compound & space group & system & theory & remark & E − E(C2/m order, 71% unlike pairs) [meV/atom] \\
\hline
InN3ScY & #12 & C2/m configuration, 57% heteroatomic pairs & WC & doubtful: it includes the strain energy of another functional's geometry & -12.12 \\